First-principles data

According to PET-OMat-S (machine-learned potential), Ru5Rh3 (Im-3m) has a min. optical phonon freq. at Γ (imag. as negative) of -220.8 cm^-1.